Calculated properties

Calculations on the point defect Ge_Ga (5-fold site) in LaZnGa₃ (I4mm) (1/15 substitution) with PET-OMat-S (machine-learned potential) yield a substitutional energy of 0.31 eV.
Measurements on undoped BeO (P63mc) find a band gap of 10.4 eV. Calculations on the point defect Se_Be in β-BeO (6.25% Se doping) with mBJ yield a calculated widest band gap in the vicinity of the Fermi level of 2.970 eV and a calculated energy of the lowest unoccupied state relative to the highest occupied state of 2.970 eV.
With PBEsol+D3(BJ), we obtain for Sn₂GeSiO₈ (Imm2) a calculated widest band gap in the vicinity of the Fermi level of 1.667 eV and a calculated energy of the lowest unoccupied state relative to the highest occupied state of 1.667 eV.
Calculations on Mg3Pb12Te2S10Se3 (Cm) (close pair) with TM (remark: doubtful: it includes the strain energy of another functional's geometry) yield an energy change ΔE on forming the pair from isolated defects of -0.170 eV.
With HSE06 hybrid DFT, we obtain for the (11-20) surface of Sc4IrCu2In (R-3m) (4.6 Å film) (remark: doubtful: it includes the strain energy of another functional's geometry) a surface energy per unit area of 1.24 J/m^2.
With vdW-DF, we obtain for Mg₄YPt₂ (001) (P4₂/mnm) (slab thickness = 8.9 Å) (remark: doubtful: it includes the strain energy of another functional's geometry) a surface energy per unit area of 1.13 J/m^2.
Calculations on Sc substituting for Nb in NbW6Mo (P4/mmm) (1 in 4) with r2SCAN meta-GGA yield a density of states within about 0.4 eV of the Fermi energy of 0.402 states/eV per atom.
Calculations on TiVS₃ (P2₁/m) with r2SCAN meta-GGA yield a shortest interatomic distance of 2.251 Å.